DFT results

HfSnGeSiO8 in Pmmm, orthorhombic was studied in HSE06 (remark: doubtful: it includes the strain energy of another functional's geometry), where its mixing energy relative to HfGe2SiO8 and HfSn2SiO8 in the Pmmm structure equals 36.64 meV/atom.